Calculated properties

According to r²SCAN, Hf3TiSn2C2 (P3m1, trigonal) (remark: metallic, and in good metals electrons carry most of the heat) has a B/G of 1.55, a longitudinal sound velocity of 5.07 km s⁻¹, a transverse sound velocity of 2.99 km s⁻¹, an average sound velocity of 3.31 km s⁻¹, a θD of 385 K and a minimum phonon thermal conductivity of 0.94 W/(m K).

At the r²SCAN level, Remeika phase Sm3Rh4Sn13 (remark: metallic, and in good metals electrons carry most of the heat) shows a B/G of 1.95, a longitudinal sound velocity of 4.24 km s⁻¹, a transverse sound velocity of 2.34 km s⁻¹, an average sound velocity of 2.61 km s⁻¹, a θD of 274 K and a minimum phonon thermal conductivity of 0.62 W/(m K).